DFT results

| Formula | Space group | Method | Result |
|---|---|---|---|
| ZnNi(CN)4 | P42/mcm | r2SCAN | electrons per atom (filled shells, N 2p) 3.8; band centre from the valence band top (filled shells, N 2p) -3.73 eV |
| C₃₄H₂₂S₄ | C2/m | r2SCAN+rVV10 | electrons per atom (filled shells, C 2p) 3.1; electrons per atom (filled shells, H 1s) 0.7; band centre from the valence band top (filled shells, H 1s) -6.96 eV; electrons per atom (filled shells, S 3p) 3.9; band centre from the valence band top (filled shells, S 3p) -4.53 eV |
| Au₃Sn₂Bi₂ | C2/m | r2SCAN+rVV10 | electrons per atom (filled shells, Bi 6s) 1.9; band centre from the Fermi level (filled shells, Bi 6s) -11.04 eV; electrons per atom (filled shells, Bi 6p) 3.2; band centre from the Fermi level (filled shells, Bi 6p) -3.15 eV |
| BaZn₄ | I4/mmm | r2SCAN | electrons per atom (filled shells, Ba 5p) 6.0; band centre from the Fermi level (filled shells, Ba 5p) -13.62 eV; electrons per atom (filled shells, Zn 3d) 10; band centre from the Fermi level (filled shells, Zn 3d) -7.37 eV |
| CsAg₂SbSe₄ | I222 | r2SCAN+rVV10 | electrons per atom (filled shells, Cs 5p) 6.0; band centre from the valence band top (filled shells, Cs 5p) -8.08 eV; electrons per atom (filled shells, Ag 4d) 9.8; band centre from the valence band top (filled shells, Ag 4d) -3.76 eV; electrons per atom (filled shells, Sb 5s) 1.4; band centre from the valence band top (filled shells, Sb 5s) -10.99 eV |
| Ac(HF)(BF₄)₂F | P2₁/m | r2SCAN | electrons per atom (filled shells, Ac 6d) 0.8; band centre from the valence band top (filled shells, Ac 6d) -2.55 eV; electrons per atom (filled shells, Ac 5f) 0.4; band centre from the valence band top (filled shells, Ac 5f) -1.71 eV; electrons per atom (filled shells, B 2p) 0.8; band centre from the valence band top (filled shells, B 2p) -4.46 eV |
| Ac₂CdRuO₆ | P2₁/c | r2SCAN | electrons per atom (filled shells, Ru 4d) 5.8; band centre from the valence band top (filled shells, Ru 4d) -3.88 eV; electrons per atom (filled shells, O 2p) 4.8; band centre from the valence band top (filled shells, O 2p) -3.90 eV |
| Rb₂Li₂PuO₆ | R3̄m | r2SCAN | electrons per atom (filled shells, O 2p) 4.7; band centre from the valence band top (filled shells, O 2p) -1.79 eV |
| Ba₂BiCu₄O₈ | Cmmm | r2SCAN+U | electrons per atom (filled shells, Cu 3d) 9.2; band centre from the Fermi level (filled shells, Cu 3d) -3.94 eV; electrons per atom (filled shells, O 2p) 5.2; band centre from the Fermi level (filled shells, O 2p) -2.80 eV |
| CsPo2O6 | Fd-3m | r2SCAN | electrons per atom (filled shells, Cs 5p) 6.0; band centre from the Fermi level (filled shells, Cs 5p) -7.06 eV; electrons per atom (filled shells, Po 6p) 1.3; band centre from the Fermi level (filled shells, Po 6p) -5.67 eV; electrons per atom (filled shells, O 2p) 4.9; band centre from the Fermi level (filled shells, O 2p) -2.90 eV |
| Sc₄NCl₅ | C2/m | r2SCAN | electrons per atom (filled shells, Sc 3d) 1.8; band centre from the Fermi level (filled shells, Sc 3d) -3.04 eV; electrons per atom (filled shells, N 2p) 4.2; band centre from the Fermi level (filled shells, N 2p) -4.89 eV; electrons per atom (filled shells, Cl 3p) 5.4; band centre from the Fermi level (filled shells, Cl 3p) -6.36 eV |
| Ca₃Pd₃Sn | Cmcm | r2SCAN | electrons per atom (filled shells, Pd 4d) 9.6; band centre from the Fermi level (filled shells, Pd 4d) -3.03 eV; electrons per atom (filled shells, Sn 5s) 1.6; band centre from the Fermi level (filled shells, Sn 5s) -7.56 eV; electrons per atom (filled shells, Sn 5p) 3.4; band centre from the Fermi level (filled shells, Sn 5p) -2.64 eV |